First-principles data

zinc tin arsenide ZnSnAs2 (#160)
functional: r²SCAN + SOC
remark: The undoped crystal's own electrons and holes change the coefficient by 10 μV/K or more up to 10¹⁹ per cm³ at 300 K, up to 10²⁰ at 600 K and up to 10²⁰ at 900 K, and the second set's often at heavier doping and lower temperature too. Those values, of which some even have their sign reversed, hang on the gap, and on giving electrons and holes the same relaxation time. r2SCAN usually makes a gap too narrow. HSE06 gives these bands a gap of 0.04 eV
intrinsic conductivity normalised by the relaxation time τ at 300 K: 1.1 ×10¹⁸ per Ω m s
intrinsic conductivity normalised by the relaxation time τ at 600 K: 4.7 ×10¹⁸ per Ω m s
intrinsic conductivity normalised by the relaxation time τ at 900 K: 10 ×10¹⁸ per Ω m s

Cs2In3 intermetallic (#139)
functional: HSE06 + SOC
σaa/τ at zero doping and T = 300 K: 0.30 ×10¹⁸ per Ω m s
σaa/τ at zero doping and T = 600 K: 2.8 ×10¹⁸ per Ω m s
σaa/τ at zero doping and T = 900 K: 6.3 ×10¹⁸ per Ω m s
undoped conductivity σ along lattice vector c divided by scattering time τ at 300 K: 0.019 ×10¹⁸ per Ω m s
undoped conductivity σ along lattice vector c divided by scattering time τ at 600 K: 0.31 ×10¹⁸ per Ω m s
undoped conductivity σ along lattice vector c divided by scattering time τ at 900 K: 1.2 ×10¹⁸ per Ω m s

ruthenium molybdenum selenide RuMo2Se4 (#2)
functional: HSE06 + SOC
intrinsic conductivity per unit relaxation time (σ/τ) along the best-conducting principal axis at T = 600 K: 0.0019 ×10¹⁸ per Ω m s
intrinsic conductivity per unit relaxation time (σ/τ) along the best-conducting principal axis at T = 900 K: 0.051 ×10¹⁸ per Ω m s
σ2/τ (undoped, 600 K): 0.00093 ×10¹⁸ per Ω m s
σ2/τ (undoped, 900 K): 0.031 ×10¹⁸ per Ω m s
undoped σ/τ along the least conducting axis at 600 K: 0.00052 ×10¹⁸ per Ω m s
undoped σ/τ along the least conducting axis at 900 K: 0.017 ×10¹⁸ per Ω m s

calcium hafnium zirconium nitride Ca2HfZrN4 (#10)
functional: HSE06 + SOC
intrinsic conductivity normalised by the relaxation time τ at 900 K: 0.0016 ×10¹⁸ per Ω m s

CdBeGe2As4 (#82)
functional: HSE06 + SOC
σaa/τ at zero doping and T = 600 K: 0.00055 ×10¹⁸ per Ω m s
σaa/τ at zero doping and T = 900 K: 0.022 ×10¹⁸ per Ω m s
undoped conductivity σ along lattice vector c divided by scattering time τ at 600 K: 0.00041 ×10¹⁸ per Ω m s
undoped conductivity σ along lattice vector c divided by scattering time τ at 900 K: 0.016 ×10¹⁸ per Ω m s

ZnCa2AsN (#11)
functional: r²SCAN + SOC
remark: The undoped crystal's own electrons and holes change the coefficient by 10 μV/K or more up to 10¹⁸ per cm³ at 900 K, and the second set's often at heavier doping and lower temperature too. Those values hang on the gap, and on giving electrons and holes the same relaxation time. r2SCAN usually makes a gap too narrow. HSE06 gives these bands a gap of 1.45 eV
intrinsic conductivity per unit relaxation time (σ/τ) along the best-conducting principal axis at T = 600 K: 0.0015 ×10¹⁸ per Ω m s
intrinsic conductivity per unit relaxation time (σ/τ) along the best-conducting principal axis at T = 900 K: 0.073 ×10¹⁸ per Ω m s
σ2/τ (undoped, 600 K): 0.00024 ×10¹⁸ per Ω m s
σ2/τ (undoped, 900 K): 0.011 ×10¹⁸ per Ω m s
undoped σ/τ along the least conducting axis at 600 K: 0.00019 ×10¹⁸ per Ω m s
undoped σ/τ along the least conducting axis at 900 K: 0.0082 ×10¹⁸ per Ω m s

La6BO6N3 (#63)
functional: r²SCAN + SOC
remark: The undoped crystal's own electrons and holes change the coefficient by 10 μV/K or more up to 10¹⁸ per cm³ at 900 K, and the second set's often at heavier doping and lower temperature too. Those values hang on the gap, and on giving electrons and holes the same relaxation time. r2SCAN usually makes a gap too narrow. HSE06 gives these bands a gap of 2.02 eV
intrinsic conductivity normalised by the relaxation time τ at 900 K: 0.0019 ×10¹⁸ per Ω m s

AuSnAs (C2)
functional: r²SCAN + SOC
remark: The undoped crystal's own electrons and holes change the coefficient by 10 μV/K or more up to 10¹⁹ per cm³ at 300 K, up to 10²⁰ at 600 K and up to 10²⁰ at 900 K, and the second set's often at heavier doping and lower temperature too. Those values, of which some even have their sign reversed, hang on the gap, and on giving electrons and holes the same relaxation time. r2SCAN usually makes a gap too narrow. HSE06 gives these bands a gap of 0.14 eV
undoped σ/τ along the least conducting axis at 300 K: 0.41 ×10¹⁸ per Ω m s
undoped σ/τ along the least conducting axis at 600 K: 1.4 ×10¹⁸ per Ω m s
undoped σ/τ along the least conducting axis at 900 K: 3.1 ×10¹⁸ per Ω m s

K2PtTe2 (Immm)
functional: r²SCAN + SOC
remark: The undoped crystal's own electrons and holes change the coefficient by 10 μV/K or more up to 10¹⁹ per cm³ at 900 K, and the second set's often at heavier doping and lower temperature too. Those values, of which some even have their sign reversed, hang on the gap, and on giving electrons and holes the same relaxation time. r2SCAN usually makes a gap too narrow. HSE06 gives these bands a gap of 1.39 eV
σaa/τ at zero doping and T = 600 K: 0.0029 ×10¹⁸ per Ω m s
σaa/τ at zero doping and T = 900 K: 0.13 ×10¹⁸ per Ω m s
σb/τ (undoped, 600 K): 0.0021 ×10¹⁸ per Ω m s
σb/τ (undoped, 900 K): 0.090 ×10¹⁸ per Ω m s
undoped conductivity σ along lattice vector c divided by scattering time τ at 600 K: 8e-05 ×10¹⁸ per Ω m s
undoped conductivity σ along lattice vector c divided by scattering time τ at 900 K: 0.0025 ×10¹⁸ per Ω m s

barium strontium silver phosphide BaSrAg2P2 (#164)
functional: r²SCAN + SOC
remark: The undoped crystal's own electrons and holes change the coefficient by 10 μV/K or more up to 10¹⁹ per cm³ at 600 K and up to 10¹⁹ at 900 K, and the second set's often at heavier doping and lower temperature too. Those values hang on the gap, and on giving electrons and holes the same relaxation time. r2SCAN usually makes a gap too narrow. HSE06 gives these bands a gap of 0.72 eV
σaa/τ at zero doping and T = 300 K: 0.0033 ×10¹⁸ per Ω m s
σaa/τ at zero doping and T = 600 K: 0.38 ×10¹⁸ per Ω m s
σaa/τ at zero doping and T = 900 K: 2.2 ×10¹⁸ per Ω m s
undoped conductivity σ along lattice vector c divided by scattering time τ at 300 K: 0.00048 ×10¹⁸ per Ω m s
undoped conductivity σ along lattice vector c divided by scattering time τ at 600 K: 0.053 ×10¹⁸ per Ω m s
undoped conductivity σ along lattice vector c divided by scattering time τ at 900 K: 0.29 ×10¹⁸ per Ω m s

MgPTe3 (#12)
functional: r²SCAN + SOC
remark: The undoped crystal's own electrons and holes change the coefficient by 10 μV/K or more up to 10¹⁸ per cm³ at 900 K, and the second set's often at heavier doping and lower temperature too. Those values hang on the gap, and on giving electrons and holes the same relaxation time. r2SCAN usually makes a gap too narrow. HSE06 gives these bands a gap of 1.44 eV
intrinsic conductivity per unit relaxation time (σ/τ) along the best-conducting principal axis at T = 600 K: 0.00051 ×10¹⁸ per Ω m s
intrinsic conductivity per unit relaxation time (σ/τ) along the best-conducting principal axis at T = 900 K: 0.027 ×10¹⁸ per Ω m s
σ2/τ (undoped, 600 K): 0.00041 ×10¹⁸ per Ω m s
σ2/τ (undoped, 900 K): 0.024 ×10¹⁸ per Ω m s
undoped σ/τ along the least conducting axis at 600 K: 0.00016 ×10¹⁸ per Ω m s
undoped σ/τ along the least conducting axis at 900 K: 0.0073 ×10¹⁸ per Ω m s

TeSe2 (#166)
functional: r²SCAN + SOC
remark: The undoped crystal's own electrons and holes change the coefficient by 10 μV/K or more up to 10¹⁹ per cm³ at 300 K, up to 10²⁰ at 600 K and up to 10²⁰ at 900 K, and the second set's often at heavier doping and lower temperature too. Those values, of which some even have their sign reversed, hang on the gap, and on giving electrons and holes the same relaxation time. r2SCAN usually makes a gap too narrow. HSE06 gives these bands a gap of 0.25 eV
intrinsic conductivity normalised by the relaxation time τ at 300 K: 0.17 ×10¹⁸ per Ω m s
intrinsic conductivity normalised by the relaxation time τ at 600 K: 1.4 ×10¹⁸ per Ω m s
intrinsic conductivity normalised by the relaxation time τ at 900 K: 3.7 ×10¹⁸ per Ω m s

Cu2GeS3 (#44)
functional: HSE06 + SOC
intrinsic conductivity normalised by the relaxation time τ at 600 K: 0.017 ×10¹⁸ per Ω m s
intrinsic conductivity normalised by the relaxation time τ at 900 K: 0.25 ×10¹⁸ per Ω m s

ordered Ba1.5Sr0.5Ge (#72)
functional: r²SCAN + SOC
remark: The undoped crystal's own electrons and holes change the coefficient by 10 μV/K or more up to 10¹⁹ per cm³ at 300 K, up to 10¹⁹ at 600 K and up to 10²⁰ at 900 K, and the second set's often at heavier doping and lower temperature too. Those values, of which some even have their sign reversed, hang on the gap, and on giving electrons and holes the same relaxation time. r2SCAN usually makes a gap too narrow. HSE06 gives these bands a gap of 0.24 eV
intrinsic conductivity normalised by the relaxation time τ at 300 K: 0.18 ×10¹⁸ per Ω m s
intrinsic conductivity normalised by the relaxation time τ at 600 K: 1.1 ×10¹⁸ per Ω m s
intrinsic conductivity normalised by the relaxation time τ at 900 K: 2.6 ×10¹⁸ per Ω m s

HgAg2SiTe3Se (#8)
functional: r²SCAN + SOC
remark: The undoped crystal's own electrons and holes change the coefficient by 10 μV/K or more up to 10¹⁸ per cm³ at 600 K and up to 10¹⁹ at 900 K, and the second set's often at heavier doping and lower temperature too. Those values, of which some even have their sign reversed, hang on the gap, and on giving electrons and holes the same relaxation time. r2SCAN usually makes a gap too narrow. HSE06 gives these bands a gap of 0.83 eV
undoped σ/τ along the least conducting axis at 300 K: 0.00011 ×10¹⁸ per Ω m s
undoped σ/τ along the least conducting axis at 600 K: 0.028 ×10¹⁸ per Ω m s
undoped σ/τ along the least conducting axis at 900 K: 0.24 ×10¹⁸ per Ω m s

In4Se3 (Pnnm)
functional: HSE06 + SOC
intrinsic conductivity normalised by the relaxation time τ at 300 K: 1.3e-05 ×10¹⁸ per Ω m s
intrinsic conductivity normalised by the relaxation time τ at 600 K: 0.0099 ×10¹⁸ per Ω m s
intrinsic conductivity normalised by the relaxation time τ at 900 K: 0.12 ×10¹⁸ per Ω m s